- α-quartz SiO2 in P3221, N on O's site, charge +1, spin 1, about C1 symmetry, nucleus: O with 2 Si at 1.59 to 1.63 Å, 2.57 Å from the atom with the most spin: DD-PBE0 on HSE06 geometries (remark: HSE06, which gave the structure, may spread the hole too far) isotropic hyperfine parameter a for ¹⁷O -10.5 MHz, axial component of the ¹⁷O hyperfine tensor, (A∥ − A_iso)/2 -3.27 MHz, oxygen-17 quadrupole coupling constant (QCC) -5.16 MHz, atomic spin population (Voronoi partitioning) 0.038 electrons
- monoclinic HfO2 in P21/c, Cr on Hf's site, charge +2, spin 1, about C1 symmetry, nucleus: O with 1 Cr at 1.65 Å and 2 Hf at 2.30 to 2.81 Å, 1.65 Å from the atom with the most spin: PBEsol on HSE06 geometries (remark: a lower, rearranged state exists; not a gapped ground state in this method) isotropic hyperfine parameter a for ¹⁷O -1.48 MHz, axial component of the ¹⁷O hyperfine tensor, (A∥ − A_iso)/2 4.13 MHz, oxygen-17 quadrupole coupling constant (QCC) -1.28 MHz, atomic spin population (Voronoi partitioning) -0.033 electrons
- α-alumina in R-3c, #167, vacancy–C defect pair (VO–CO), charge +1, spin 1/2, about C1 symmetry, nucleus: O with 4 Al at 1.86 to 1.98 Å, 2.79 Å from the atom with the most spin: HSE06 hybrid DFT isotropic hyperfine parameter a for ¹⁷O -23.1 MHz, axial component of the ¹⁷O hyperfine tensor, (A∥ − A_iso)/2 -5.13 MHz, oxygen-17 quadrupole coupling constant (QCC) 2.31 MHz, η_EFG 0.54, atomic spin population (Voronoi partitioning) 0.035 electrons, s-projected spin magnetization within the atom's PAW sphere 0.003 electrons
- IGZO (InGaZnO4) in P2/m, #10, H–vacancy defect pair (H_i–V_In), Ga and Zn ordered in rows, charge -1, spin 1/2, on the In site with 6 O at a mean 2.19 Å, about Cs symmetry, nucleus: O with 1 Zn at 2.02 Å and 2 In at 2.22 to 2.23 Å, with the most spin: PBEsol on HSE06 geometries isotropic hyperfine parameter a for ¹⁷O -20.3 MHz, axial component of the ¹⁷O hyperfine tensor, (A∥ − A_iso)/2 -81.0 MHz, oxygen-17 quadrupole coupling constant (QCC) -8.07 MHz, atomic spin population (Voronoi partitioning) 0.566 electrons